r2SCAN+rVV10 run on H-covered Si(001) 2×1 with one C atom bonded to the first atom as its dimer partner, reaction H* + H* → H2(g) (recombinative desorption) at neighbouring atoms of two dimers in one row (Si-H and Si-H), A = 2.36 nm² per surface cell (remark: this method missed its lab check on barriers) finished: E_a = 2.40 eV, reverse activation energy from the adsorbed products = 0.05 eV, overall energy barrier including desorption (largest rise from any state to a later one) = 2.40 eV
HSE06-D3(BJ)//r2SCAN+rVV10 run on alpha-cristobalite SiO2 (101) surface, single silanol coverage 4.9 /nm², reaction O-SiH2(NEt2)* + NH3 → O-SiH2(NH2)* + HNEt2 (co-reactant's ligand exchange; following O-H* + SiH2(NEt2)2 → O-SiH2(NEt2)* + HNEt2; the grafted Si is bonded to one O of the surface), A = 1.63 nm² per surface cell (remark: r2SCAN+rVV10 missed its lab check on barriers; a higher saddle may lie on the way; the saddle covers only part of the step) finished: activation energy with respect to the adsorbed reactant = 0.64 eV, E_TS relative to separated reactants = 0.09 eV, reverse activation energy from the adsorbed products = 0.51 eV, overall energy barrier including desorption (largest rise from any state to a later one) = 0.64 eV
RPBE//r2SCAN+rVV10 run on β-Si3N4(0001) terminated with 6.0 NH2 and 6.0 NH groups per nm², reaction N-H* + MgCp2 → N-Mg(C5H5)* + CpH (first ligand exchange), A = 1.50 nm² per surface cell (remark: r2SCAN+rVV10 missed its lab check on barriers; a higher saddle may lie on the way) finished: activation energy with respect to the adsorbed reactant = 1.28 eV, E_TS relative to separated reactants = 1.93 eV, reverse activation energy from the adsorbed products = 0.48 eV
HSE06-D3(BJ)//r2SCAN+rVV10 run on adsorbate-free Si(001)-(2×1), reaction NH3(g) → NH2* + H* (dissociative adsorption) at the two atoms of one dimer (bare Si and bare Si), A = 2.36 nm² per surface cell (remark: r2SCAN+rVV10 missed its lab check on barriers) finished: activation energy with respect to the adsorbed reactant = 1.12 eV, E_TS relative to separated reactants = -0.53 eV, reverse reaction barrier = 1.72 eV
ωB97M-V//r2SCAN+rVV10 run on amorphous HfO2 with 6.7 OH per nm², reaction O-H* + Hf(OtBu)4 → O-Hf(OtBu)3* + tBuOH (Hf(OtBu)4 = tetrakis(tert-butoxo)hafnium) at a full inhibitor layer of bis(dimethylamino)dimethylsilane (bound by SiMe2(NMe2)2 + H* → SiC4H12N* + C2H7N; 1.7 per nm²), less one molecule per cell,, 1.19 nm² cell (remark: not checked against measurements; crowded by its periodic images; one patch of a glass that a learned potential made) finished: energy barrier with respect to the adsorbed state = 0.46 eV
r2SCAN+rVV10 run on clean TiN(100), reaction WCl5 → WCl4* + Cl*, A = 1.16 nm² per cell (remark: this method missed its lab check on barriers) finished: energy barrier with respect to the adsorbed state = 0.93 eV, E_TS relative to the separated reactants = -4.89 eV
HSE06-D3(BJ)//r2SCAN+rVV10 run on otherwise H-covered Si(110), reaction Si2H6(g) → SiH3* + SiH3* (dissociative adsorption) at two bonded surface atoms (bare Ge and bare Ge), 1.25 nm² cell (remark: r2SCAN+rVV10 missed its lab check on barriers) finished: activation energy with respect to the adsorbed reactant = 0.76 eV, E_TS relative to separated reactants = 0.17 eV, reverse reaction barrier = 2.46 eV, overall reaction barrier, maximum energy rise from any state to a subsequent state = 0.76 eV
HSE06-D3(BJ)//r2SCAN+rVV10 run on AlN(0001) with three NH2 and one NH3 per four surface Al atoms, reaction N-H* + MoCp2H2 → N-MoH(C5H5)2* + H2 (MoCp2H2 = bis(cyclopentadienyl)dihydridomolybdenum), A = 1.00 nm² per cell (remark: r2SCAN+rVV10 missed its lab check on barriers; a higher saddle may lie on the way; the polar slab has an unscreened field) finished: energy barrier with respect to the adsorbed state = 3.85 eV, E_TS relative to the separated reactants = 3.11 eV
RPBE//r2SCAN+rVV10 run on hydroxylated monoclinic ZrO2(-111), with 2.3 terminal OH, 2.3 bridging OH and 2.3 H2O per nm², reaction O-H* + SiMe3(NMe2) → O-SiMe3* + HNMe2 (first ligand exchange), 1.33 nm² cell (remark: r2SCAN+rVV10 missed its lab check on barriers) finished: ΔE‡ relative to the adsorbed reactants = 0.60 eV, TS energy relative to isolated reactants = 1.09 eV, reverse activation energy relative to the adsorbed products = 0.78 eV, overall energy barrier including desorption (largest rise from any state to a subsequent one) = 1.27 eV
r2SCAN+rVV10 run on Al(111) surface, no adsorbates or surface termination groups, reaction Cl* + SiMe3* → SiMe3Cl (ligand's removal by a reducing agent's fragment; following SiMe3Cl → SiMe3* + Cl*; the grafted Si is bonded to one Al of the surface), A = 1.10 nm² per surface cell (remark: not checked against measurements) finished: E_a = 1.25 eV, reverse activation energy from the adsorbed products = 1.08 eV
r2SCAN+rVV10 run on a-Al2O3 (F coverage: 7.2 nm⁻²), reaction MoOCl4 → MoOCl3* + Cl*, A = 1.11 nm² per cell (remark: this method missed its lab check on barriers; includes a rearrangement of the surface; one patch of a glass that a learned potential made; the slab has a lower form) finished: energy barrier with respect to the adsorbed state = 0.48 eV
RPBE//r2SCAN+rVV10 run on bare Mo(110), reaction MoF6 → MoF4* + F* + F* (in which further bonds part too), 1.12 nm² cell (remark: r2SCAN+rVV10 missed its lab check on barriers) finished: energy barrier with respect to the adsorbed state = 0.05 eV, E_TS relative to the separated reactants = -1.36 eV
r2SCAN+rVV10 run on Cu native-oxide surrogate, Cu2O(100) with 5.6 bridging OH per square nanometer, reaction Ti(NMe2)4 → Ti(NMe2)3* + NMe2* (with further changes of bonds; Ti(NMe2)4 = tetrakis(dimethylamido)titanium), A = 1.43 nm² per cell (remark: this method missed its lab check on barriers) finished: energy barrier with respect to the adsorbed state = 0.58 eV, E_TS relative to the separated reactants = -0.58 eV